Calculated properties

formula & space group & case & theory & remark & result \\
\hline
a-InGaZnO (In:Ga:Zn = 2:3:1) & - & O atom (bonded to 3 In and 1 Zn; 3.37 Å from the defect) at an O vacancy holding two H (charge 0; as two H on metals; the missing O was bonded to 1 In and 2 Ga; nearest metals In at 1.9 Å, Ga at 2.0 Å, Ga at 2.5 Å, Ga at 3.2 Å and Ga at 3.6 Å) & r2SCAN & not checked against measurements; a learned potential made the glass; includes a lasting rearrangement of the glass; with the core hole its sign may differ & O 1s binding energy shift without final-state effects, relative to the O average in the defect-free film 0.01 eV; initial-state O 1s core-level shift (CLS) from the same atom's binding energy in the pristine structure -0.06 eV \\
a-In-Zn-O (cation ratio In:Zn = 2:1) & - & O atom (bonded to 2 In and 2 Zn at 2.03 to 2.24 Å), pristine, quenched model 8 & HSE06 on r2SCAN geometries & such values missed their lab check; a learned potential made the glass; the sign means little, as η is near 1 & C_Q (e²qQ/h) of ¹⁷O 4.39 MHz \\
transition state of the gas-phase abstraction Ni(EtCp)2 + CH3 → Ni(cyclo[C(CHCH3)CHCHCHCH])(EtCp) + CH4 & - & on the S = 1/2 spin surface & ωB97X-D3(BJ) & spin-contaminated & breaking C–H bond length 1.25 Å; Mayer bond order (MBO) of the C–H bond being broken 0.60; C···H separation in the nascent bond 1.48 Å; Mayer bond order (MBO) of the C–H bond being formed 0.45 \\
reaction Hf(N(CH3)2)3Cp(NH)* → Hf(N(CH3)2)3(Cp)* + NH* on Hf/N-terminated HfN(100) & - & - & rev-vdW-DF2 & a much lower path may exist & d$_{TS}$(Hf-N), breaking bond 3.20 Å; ν$_{imag}$ of the transition state (magnitude, slab frozen) 81 1/cm; net adsorbate charge at the transition state from Bader analysis -1.43 e; zero-point energy correction to the forward activation energy -0.03 eV \\
Co(0001) clean surface & - & reaction MoF6 → MoF5* + F* (dissociative adsorption), 0.84 nm² slab cell & RPBE//r2SCAN+rVV10 & r2SCAN+rVV10 missed its lab check on barriers; a higher saddle may lie on the way; the saddle covers only a later part of the step; the saddle covers only part of the step & reverse activation barrier E$_a$(rev) 0.25 eV \\
the reaction Mo((CH3)3CN)2(N(CH3)2)2* → Mo((CH3)3CN)(N(CH3)2)2* + (CH3)3CN* on Mo(321) precovered with 9.0 NH per nm² & - & 1.67 nm² cell & rev-vdW-DF2 & this method missed its lab check on clean surfaces' barriers; the barrier may be far too high, as the path may not begin at the reactant's lowest pose; the layer rearranges into a higher form than its reference, and a lower one may exist; the search may have missed a lower arrangement of the layer; DFT didn't follow the whole path & TS energy vs. gas-phase reactant 0.39 eV \\
amorphous Ga2O3 & - & O atom (bonded to 3 Ga; 3.39 Å from the defect) at an O vacancy (charge 0; the missing O was bonded to 3 Ga; nearest metals Ga at 1.6 Å, Ga at 1.6 Å, Ga at 2.7 Å, Ga at 3.1 Å and Ga at 3.6 Å) & LAK on r2SCAN geometries & such values missed their lab check; a learned potential made the glass & C_Q (e²qQ/h) of ¹⁷O 5.83 MHz \\
(101) surface of α-cristobalite SiO$_2$ with 4.9 Q³ silanols per nm² & - & reaction Al-O-H* + Sn(NMe2)4 → Al-O-Sn(NMe2)3* + HNMe2 (next cycle's ligand exchange; following O-H* + AlMe3 → O-AlMe2* + CH4 and then O-AlMe2* + H2O → O-AlMe(OH)* + CH4 and then O-AlMe(OH)* + H2O → O-Al(OH)2* + CH4; the grafted Al is bonded to one O and one OH of the surface), periodic cell with a 1.63 nm² cross section & HSE06-D3(BJ)//r2SCAN+rVV10 & the starting surface has a lower form & lowest unoccupied eigenvalue of the final-state slab (E$_{vac}$ = 0, any gas-phase product removed) -1.68 eV \\
HfZrO4 & Pc & La on Zr's site next to a vacancy of O, on the O site with 1 Hf + 2 Zr neighbours at a mean 2.11 Å, net spin 1 μB at charge -2 and 0 μB at charge -3 & r2SCAN & one charge is never the lowest (negative U); such energies were too low in their lab check & vertical photoionization energy for electron emission from charge state -3 0.83 eV \\
monoclinic HfO2 & P21/c & S on O's site next to Sn on Hf's site, charge +1, spin 1/2, on the O site with 3 Hf at a mean 2.08 Å, about C1 symmetry, nucleus: O with 3 Hf at 2.08 to 2.14 Å, 2.97 Å from the atom with the most spin & r2SCAN on HSE06 geometries & this charge is never the stable one & oxygen-17 quadrupole coupling constant (QCC) 1.71 MHz; Voronoi spin population of the atom 0.032 electrons \\
uncoated AlN(10-10) substrate & - & ordered monolayer of the phosphonic acid C18H39O3P (R-PO(OH)2 → RPO3H* + H*, R = octadecyl, H* on a surface anion), surface density 2.59 molecules per nm², 2 in each cell & rev-vdW-DF2 & protons moved, so the layer isn't quite the equation's product & number of gauche dihedrals in the tail chains 0 per cell; mean molecule–substrate bond count 2 per molecule; average O(molecule)–Al(surface) bond distance 1.76 Å \\
gaseous Ru(NH2)(hfac)(CO)2 & - & name: amidodicarbonyl(hexafluoroacetylacetonato)ruthenium & G0W0@ωB97X-D3(BJ)//ωB97X-D3(BJ) & not checked against measurements & IE of occupied level 1, numbered from the top with degenerate levels merged 8.7 eV; IE of occupied level 2, numbered from the top with degenerate levels merged 9.8 eV; IE of occupied level 3, numbered from the top with degenerate levels merged 9.9 eV; IE of occupied level 4, numbered from the top with degenerate levels merged 10.4 eV; IE of occupied level 5, numbered from the top with degenerate levels merged 10.8 eV; IE of occupied level 6, numbered from the top with degenerate levels merged 11.6 eV \\
W impurity at the Sigma 11 (332) symmetric tilt boundary about [1-10] in fcc Cu & - & 1.20 nm² per solute atom & RPBE & only its sign in r2SCAN was checked against measurements & ΔW$_{sep}$ per solute atom (Rice-Wang), solute at the most stable site of either fracture surface, negative for embrittlement 0.06 eV \\
interstitial O atom in the vicinity of the a-Al$_2$O$_3$/a-In$_3$GaZn$_2$O$_8$ interface & - & 2.4 Å into the amorphous In3GaZn2O8 from interface 1, bonded to 2 Ga + 1 O at charge +2, bonded to 2 Ga + 1 Zn at charge -2, Fermi level at the VBM of amorphous In3GaZn2O8, against O2 molecules & r2SCAN & one site in one model; the defect moves or rebonds away from this site; not checked against measurements & ΔE$_f$, charge state +1 0.97 eV; ΔE$_f$, charge state 0 1.21 eV \\
diamond cubic Si & - & pair made of As at a substitutional site and As at a substitutional site, M$_{tot}$ = 1 μ_B at q = +1, M$_{tot}$ = 0 μ_B at q = 0 & HSE06 & it has rearranged away from the named sites; the pair isn't bound at some charges; one vibration describes it poorly; such values missed their lab check & Huang–Rhys factor on the q = +1 potential energy surface, starting from the q = 0 structure 53; effective harmonic phonon energy of the q = +1 potential energy curve in the +1/0 configuration coordinate diagram 15 meV; Huang–Rhys factor on the q = 0 potential energy surface, starting from the q = +1 structure 11; effective harmonic phonon energy of the q = 0 potential energy curve in the +1/0 configuration coordinate diagram 12 meV \\
polar orthorhombic (Pca21) HfO$_2$ with Sc on 6.25% of the cation sites and compensating vacancies on 1.56% of the O sites & - & Hf$_{30}$Sc$_2$O$_{63}$ SQS (one configuration), (001) film strained biaxially by +2%, collective polarization reversal, anions crossing the cation planes, Pbcm-mediated & r2SCAN & the same calculation in r2SCAN+rVV10 missed its lab check; real films switch at far lower fields & E$_c$,int from the path's maximum slope, forward direction 18.6 MV/cm; intrinsic coercive field from max. dE/dP along the path, backward switching 18.4 MV/cm \\
zinc blende GaN with Be on 12.5% of the cation sites and Si on 12.5% of the cation sites & - & stress-free, one quasi-random Ga36Be6Si6N48 cell & r2SCAN & not checked against measurements & E − E$_{wz}$ -17.6 meV per formula unit \\
InGaZnO$_4$ & P2/m, No. 10 & Mn replacing Ga, Ga and Zn ordered in rows, charge -1, spin 5/2, about Cs symmetry, nucleus: Zn with 4 O at 1.93 to 2.01 Å, 3.33 Å from the atom with the most spin, mean of 2 alike & DD-PBE0 on HSE06 geometries & the sign means little, as η is near 1 & quadrupole coupling constant of ⁶⁷Zn -8.97 MHz \\
monoclinic ZrO$_2$ & P2$_1$/c, No. 14 & pair made of Ti replacing Zr and Hf replacing Zr, charge -1, spin 1/2, about C1 symmetry, nucleus: O with 1 Ti at 2.03 Å and 2 Zr at 2.04 to 2.11 Å, 2.03 Å from the atom with the most spin & HSE06 & - & p-orbital spin population in the atom's PAW sphere -0.003 electrons \\
bixbyite In$_2$O$_3$ & Ia-3, No. 206 & pair made of W replacing In and C replacing O, charge +1, on the In site with 6 O at 2.13 to 2.23 Å, atom: W with 1 C at 1.82 Å and 5 O at 1.94 to 2.39 Å, part of the defect & r2SCAN & - & QTAIM atomic charge of W in the ground state 2.53 e \\
HfO$_2$/SiO$_2$ on (001) Si$_{0.75}$Ge$_{0.25}$ coherently strained to silicon & - & Si atom (bonded to 2 O at 1.62 to 1.63 Å and 2 Ge at 2.36 Å; bonded to the added O; 0.4 Å into the Si0.75Ge0.25 from the Si0.75Ge0.25/SiO2 interface at the channel's lower face) at a Si dangling bond (backed by two Ge and one O) with added OH (charge 0; 0.4 Å into the amorphous SiO2 from the Si0.75Ge0.25/SiO2 interface at the channel's lower face) in a stack & r2SCAN ΔSCF on HSE06 geometries & atoms' shifts narrowly missed their lab check; one small model of the interface; the alloy is an ordered stand-in; the frozen core made Si's shifts 12% too large in test molecules & Si 2p BE shift vs. the same atom without the defect 0.49 eV \\
initially unterminated α-Al$_2$O$_3$(0001) carrying O-to-2 Cl replacements at 2.9 per nm² & - & recoil ejection of AlCl from the surface, kick along the outward normal to the group fragment of 1 Al and 1 Cl as a whole with ligands that it shared with its neighbours, which has 3 Al-O and 1 Cl-Al bonds to the surface and whose Al lies 2.31 Å below the highest atom, 1.37 nm² cell at 0 K, one trajectory after a recoil of 22.56 eV & r2SCAN molecular dynamics & - & rise of the fragment of 1 Al and 1 Cl (at 6.5 fs) 0.53 Å; rise of the fragment of 1 Al and 1 Cl (at 13.23 fs) 1.04 Å; rise of the fragment of 1 Al and 1 Cl (at 20.39 fs) 1.52 Å; rise of the fragment of 1 Al and 1 Cl (at 29.53 fs) 2.05 Å; rise of the fragment of 1 Al and 1 Cl (at 39.61 fs) 2.56 Å; rise of the fragment of 1 Al and 1 Cl (at 50.59 fs) 3.07 Å \\
stibnite Sb$_2$S$_3$ & - & Y replacing Sb, substituting at Wyckoff site 4c with 5 S around it at a mean 2.70 Å, best-case growth environment for doping, Y at -5.95 eV and Sb at -0.67 eV versus their elemental reservoirs & r2SCAN+rVV10 with HSE06 band edges & not checked against measurements & ΔE$_f$(q = -1) with the Fermi energy at the VBM 2.02 eV \\
TiSi$_2$ & Fddd, No. 70 & Y diffusion by exchange with a vacancy, substitutional on the Ti site, paired with V_Ti, lattice parameters a < b < c & r2SCAN & - & net Bader charge of the Y atom in the transition state 1.42 e; μ(Y) at the transition state 0 μB; relaxation volume at the saddle point 24.9 Å³; d$_{min}$(Y-Si) at the TS 2.69 Å; d$_{min}$(Y-Ti) at the TS 3.17 Å \\
hydrogen loss from adsorbed (CH3)2NNH2 ((CH3)2NNH2* → CH3N(CH2)NH2* + H*) on the Rh(111) slab carrying 1.9 preadsorbed C5H4Me groups per nm² & - & 1.57 nm² cell & r2SCAN+rVV10//rev-vdW-DF2 & the same calculation in rev-vdW-DF2 missed its lab check on clean surfaces' barriers; the slab's lower magnetic state isn't used & E$_a$ from the adsorbed reactant 0.69 eV \\
the gas-phase ligand exchange BBr3 + Al(CH3)2Cl → BBr2Cl + Al(CH3)2Br & - & - & r2SCAN-D4//ωB97X-D3(BJ) & not checked against measurements & relative enthalpy ΔH of the singlet TS in step 1 of 2 at 298 K (separated reactants as zero) -19.3 kJ mol⁻¹ \\
a-In-Ga-O (cation ratio In:Ga = 1:1) & - & O atom (bonded to 2 In and 1 Ga at 1.86 to 2.06 Å), pristine, quenched model 7 & r2SCAN & such values missed their lab check; a learned potential made the glass & C_Q (e²qQ/h) of ¹⁷O 5.41 MHz; electric field gradient asymmetry parameter 0.10 \\
amorphous-phase GeS$_2$ & - & reaction S-S + H2O → S-OH + H-S of one molecule with one S-S bond, on average for 3 bonds taken as representative & rev-vdW-DF2 on r2SCAN+rVV10 geometries & barely checked against measurements; a learned potential made the glass; probably about 0.2 eV too low, to judge by coupled cluster on molecules; many such bonds gave no path & transition-state energy relative to the gas-phase molecule and pristine glass 2.23 eV; activation energy relative to the molecule's lowest-energy state next to the bond 2.54 eV \\
MoC & P-6m2, No. 187 & Mn diffusion by exchange with a vacancy, at a C lattice site with a paired C vacancy, rich limits bounded by the pure elements or by spontaneously forming vacancies, no competing compounds included & RPBE on r2SCAN geometries & the same calculation in r2SCAN missed its lab check; diffusion in real samples may be far faster & activation energy for diffusion including vacancy formation in the molybdenum-rich limit 3.57 eV; activation energy for diffusion including vacancy formation in the carbon-rich limit 3.94 eV \\
antipolar o-HfO$_2$ (Pbca) with 6.25% of cation sites occupied by Al and 6.25% by Nb & - & in-plane cell vectors of the polar phase's (001) plane scaled by -2% biaxial strain, own orientation of lowest energy, one special quasi-random Hf$_{28}$Al$_2$Nb$_2$O$_{64}$ cell & r2SCAN+rVV10 & not checked against measurements & ΔE vs. polar Pca21 film -16.6 meV per formula unit \\
the gas-phase dissociative ionization e⁻ + Ti(NEt2)4 → Ti(NEt2)3 + NEt2⁺ (rearranged) + 2 e⁻ & - & - & ωB97M-V//ωB97X-D3(BJ) & not checked against measurements & thermochemical threshold at 0 K 8.28 eV \\
β-Si$_3$N$_4$ & - & pair made of P replacing Si and Hf replacing Si, charge 0, spin 1/2, about C1 symmetry, nucleus: Si with 4 N at 1.72 to 1.78 Å, 2.88 Å from the atom with the most spin & HSE06 & this charge is never the stable one; the isotropic part lacks core polarization & isotropic hyperfine constant a(²⁹Si) -9.12 MHz; axial spin-dipolar term b of the ²⁹Si A-tensor (A∥ = a$_{iso}$ + 2b) -10.3 MHz \\